DFT results

Crystal & Symmetry & Case & Theory & Remark & Result \\
\hline
Ni$_2$GeSi & P2$_1$/m, No. 11 & (100) plane strained biaxially by -1.6% & DFT-PBEsol & doubtful & energy relative to the unstrained cell 3.944 meV/atom \\
Ti$_2$S$_3$Se & - & 2D sheet, uniaxial strain of +1% parallel to the shortest primitive vector & MACE-MPA-0 (machine-learned potential) & - & energy relative to the unstrained cell 0.692 meV/atom; uniaxial stress, positive in tension 0.670 N/m \\
TiSiO$_4$ & C2, No. 5 & +1.5% strain applied along the [001] axis & DFT-PBEsol & - & energy relative to the unstrained cell 0.503 meV/atom; uniaxial stress, positive in tension 0.567 GPa \\
Cd$_4$SSe$_2$Te & Cm, No. 8 & -3% strain applied along the [010] axis & DFT-PBE & - & energy relative to the unstrained cell 3.990 meV/atom; uniaxial stress, positive in tension -1.370 GPa \\
GeSi$_2$O$_6$ & C222, No. 21 & (001) plane strained biaxially by -1.5% & PET-OMat-S+D3(BJ) (machine-learned potential) & - & energy relative to the unstrained cell 2.275 meV/atom; mean in-plane stress, positive in tension -1.656 GPa \\
CdZnO$_2$ & Cm, No. 8 & strained +1.12% in shear between [010] and [100] & DFT-PBEsol & - & energy relative to the unstrained cell 0.058 meV/atom; shear stress 0.248 GPa \\
ilmenite-type LiNbO$_3$ & R-3, No. 148 & (10-10) biaxial strain, ε$_∥$ = +2.4%, ε$_⊥$ = 0 & PET-OMAD-S (machine-learned potential) & - & energy relative to the unstrained cell 6.836 meV/atom; mean in-plane stress, positive in tension 3.885 GPa \\
Ca$_3$GeS & Imma, No. 74 & -1.5% strain applied along the [010] axis & DFT (LDA) & - & energy relative to the unstrained cell 1.013 meV/atom; uniaxial stress, positive in tension -0.815 GPa \\
RuPdNi$_2$Ge$_4$ & Pm, No. 6 & (001) biaxial strain, ε$_∥$ = +1.5%, ε$_⊥$ = 0 & MACE-MPA-0 (machine-learned potential) & - & energy relative to the unstrained cell 5.799 meV/atom; mean in-plane stress, positive in tension 4.005 GPa \\
AgLaNCl & R3m & +1% biaxial strain in the (0001) plane & SevenNet-l3i5 (machine-learned potential) & - & energy relative to the unstrained cell 1.769 meV/atom; mean in-plane stress, positive in tension 1.344 GPa \\
WMoSe4 & P-6m2 & +1.5% biaxial strain in the (0001) plane, other dimensions held & PET-OMat-S+D3(BJ) (machine-learned potential) & - & energy relative to the unstrained cell 6.090 meV/atom; mean in-plane stress, positive in tension 3.191 GPa \\
Al$_8$C$_3$Si$_3$ & Cm, No. 8 & (001) plane strained biaxially by +1% & DFT-PBE & doubtful & energy relative to the unstrained cell 1.818 meV/atom \\
SrCaMoWO8 & I-4 & +1% biaxial strain in the (001) plane & PET-MAD-S 1.6 (machine-learned potential) & - & energy relative to the unstrained cell 1.305 meV/atom; mean in-plane stress, positive in tension 1.499 GPa \\
CaCd2As2 & P-3m1 & -1.5% biaxial strain in the (0001) plane, other dimensions held & DFT-PBE & - & energy relative to the unstrained cell 5.428 meV/atom; mean in-plane stress, positive in tension -2.153 GPa \\
Sr$_2$HfTiO$_6$ & Pmm2, No. 25 & strained +1.5% in shear between [010] and [100] & PET-MAD-S 1.6 (machine-learned potential) & - & energy relative to the unstrained cell 0.842 meV/atom; shear stress 1.385 GPa \\
YLuO3 & P63/mmc & -3.6% uniaxial strain along [0001], other dimensions held & DFT-PBEsol & - & energy relative to the unstrained cell 13.67 meV/atom; uniaxial stress, positive in tension -8.220 GPa \\